Computed values

formula; system; functional; remark; result
clean TiN(100) surface; reaction Mn(EtCp)2 → Mn(EtCp)* + EtCp* (Mn(EtCp)2 = bis(ethylcyclopentadienyl)manganese), surface cell area 1.16 nm², p = 10 Pa; transition-state theory on rev-vdW-DF2//r2SCAN+rVV10; "this method missed its lab check on sticking probabilities; a higher saddle may lie on the way; a lower path may exist; a structure isn't fully relaxed; crowded by its periodic images"; log10 of the reverse rate constant in s⁻¹ (250 °C) 0.7
clean (110) facet of W; "reaction [C4H9S]* + MoCl5 → Cl* + [C4H9S]MoCl4 at a full inhibitor layer of butanethiol (bound by BuSH → C4H9S* + ½ H2; 6.1 per nm²), less one molecule per cell,, surface cell area 1.48 nm², p = 10 Pa"; transition-state theory on optB88-vdW//r2SCAN+rVV10; "not checked against measurements; from a constrained structure, not a true saddle; the adsorbed precursor is ionized, so this holds only at about one per cell; the reference layer relaxed to a lower form; the top may be a constrained point on the way into the layer; with estimated vibrations"; "log10 of the net rate per site in s⁻¹, ignoring competing reactions (250 °C) -0.6; log10 of the net rate per site in s⁻¹, ignoring competing reactions (400 °C) 3.2; log10 of the net rate per site in s⁻¹, ignoring competing reactions (550 °C) 3.6"
a-SiO2 (4.1 OH/nm²); "tris(cyclopentadienyl)lanthanum adsorbed on a full inhibitor layer of (dimethylamino)trimethylsilane (bound by SiMe3(NMe2) + H* → SiC3H9* + C2H7N; 2.8 per nm²), slab cell with a surface area of 1.45 nm²"; r2SCAN+rVV10; "one patch of a glass that a learned potential made; the slab has a lower form"; "shortest distance from the molecule's La to an inhibitor's H 2.74 Å; height of the precursor's La above the undisturbed layer's top heavy atom 1.7 Å; net Bader charge of the adsorbed molecule 0.01 e"
OH-covered wurtzite CoO(0001) (5.7 bridging OH/nm²) as a model for the native oxide on Co; "reaction Ru(PhEt)(Et-chd) → C16H21Ru* + H* (by C-H scission, and then H2O leaves to the gas, taking the surface's OH with it; Ru(PhEt)(Et-chd) = (1-ethyl-1,4-cyclohexadiene)(ethylbenzene)ruthenium), slab cell with a surface area of 1.40 nm²"; HSE06-D3(BJ)//r2SCAN+rVV10; not checked against measurements; "reaction energy (from the separated reactants to the adsorbed products) -0.34 eV; reaction energy (from the separated reactants to the separated products) 0.87 eV; desorption energy of the gaseous product 1.21 eV"
amorphous HfO2 with 6.7 OH per nm²; "reaction [C7H7N]H* + Hf(NMe2)4 → [C7H7N]Hf(NMe2)3* + HNMe2 (Hf(NMe2)4 = tetrakis(dimethylamido)hafnium) at a full inhibitor layer of p-toluidine (bound by toluidine + OH* → C7H8N* + H2O; 4.2 per nm²), less one molecule per cell,, 1.19 nm² cell, gas at 10 Pa"; transition-state theory on HSE06-D3(BJ)//r2SCAN+rVV10; "not checked against measurements; an unconfirmed saddle; one patch of a glass that a learned potential made; other bonds change too; with estimated vibrations"; "Arrhenius activation energy of the reaction from the adsorbed state (250 °C) 2.22 eV; log10 of the rate constant of the reaction from the adsorbed state in s⁻¹ (250 °C) -12.3; log10 of the reverse rate constant in s⁻¹ (250 °C) 8.8; log10 of the reaction probability per collision (250 °C) -23.7"
hydroxylated monoclinic ZrO2(-111), with 4.5 bridging OH per nm²; reaction O-H* + Ru(EtCp)(dmpd) → O-Ru(EtCp)* + Hdmpd (Ru(EtCp)(dmpd) = (2,4-dimethylpentadienyl)(ethylcyclopentadienyl)ruthenium), 1.33 nm² cell, gas at 10 Pa; transition-state theory on rev-vdW-DF2//r2SCAN+rVV10; not checked against measurements; "Arrhenius activation energy of desorption of the gaseous product (250 °C) 0.65 eV; log10 of the rate constant of desorption of the gaseous product in s⁻¹ (250 °C) 12.7"
bare cubic TaN(100), distorted; "reaction Ta(NMe2)5 → Ta(NMe2)4* + NMe2* (Ta(NMe2)5 = pentakis(dimethylamido)tantalum) at a full inhibitor layer of acetic acid (bound by AcOH → C2H3O2* + ½ H2; 5.2 per nm²), less one molecule per cell,, slab cell with a surface area of 1.54 nm²"; rev-vdW-DF2//r2SCAN+rVV10; "not checked against measurements; from a constrained structure, not a true saddle; its electronic state is in doubt; the ideal slab's distortion is peculiar to this cell"; "transition-state energy (relative to the separated reactants) 0.98 eV; activation barrier (from the adsorbed state) 1.90 eV; shift of the transition-state energy by the inhibitor (inhibited less uninhibited surface, each at its best site) 2.99 eV"
bare Pt(111); "reaction C6H15O3Si* + H2O → Si(nPr)(OMe)3 + OH* at a full inhibitor layer of trimethoxy(propyl)silane (bound by Si(nPr)(OMe)3 → SiC6H15O3* + ½ H2; 1.8 per nm²), 1.67 nm² cell, gas at 10 Pa"; transition-state theory on r2SCAN+rVV10; "this method missed its lab check on layers' densities and losses; the loss may only thin the layer"; "log10 of the net rate per site in s⁻¹, ignoring competing reactions (150 °C) -11.1; log10 of the net rate per site in s⁻¹, ignoring competing reactions (250 °C) -8.2; log10 of the net rate per site in s⁻¹, ignoring competing reactions (350 °C) -6.7; log10 of the net rate per site in s⁻¹, ignoring competing reactions (450 °C) -5.6"
clean (0001) facet of Co; "reaction C6H9* + H2O → hexyne + OH* at a full inhibitor layer of 3-hexyne (bound by hexyne → C6H9* + ½ H2; 3.4 per nm²), slab cell with a surface area of 1.47 nm²"; optB88-vdW//r2SCAN+rVV10; "r2SCAN+rVV10 missed its lab check on layers' densities and losses; a higher saddle may lie on the way"; "activation barrier (from the adsorbed state) 1.01 eV; transition-state energy (relative to the separated reactants) 0.77 eV"
bare Mo(110); "reaction CoCp(CO)2 → C7H4CoO2* + H* (by C-H scission; CoCp(CO)2 = dicarbonyl(cyclopentadienyl)cobalt), 1.12 nm² cell"; RPBE//r2SCAN+rVV10; not checked against measurements; reaction energy (from the separated reactants to the adsorbed products) -2.05 eV
bare Si0.5Ge0.5(100), with buckled dimers (p(2×2)); reaction Si3H8 → Si2H5* + SiH3*, 1.22 nm² cell; r2SCAN+rVV10; one random arrangement of the alloy; "length of the new Si-Ge bond in the product 2.38 Å; length of the new Si-Si bond in the product 2.34 Å"
clean (0001) facet of Ru; "reaction CCTBA → Co2(CO)5(C6H10)* + CO* (CCTBA = dicobalt hexacarbonyl tert-butylacetylene) at a full inhibitor layer of butanethiol (bound by BuSH → C4H9S* + ½ H2; 5.7 per nm²), slab cell with a surface area of 1.57 nm²"; r2SCAN+rVV10; "not checked against measurements; a surface atom is drawn up, over an unknown barrier; from a constrained structure, not a true saddle; the inhibitors move aside, over an unknown barrier"; "transition-state energy (relative to the separated reactants) 4.88 eV; activation barrier (from the adsorbed state) 5.55 eV; shift of the transition-state energy by the inhibitor (inhibited less uninhibited surface, each at its best site) 11.77 eV"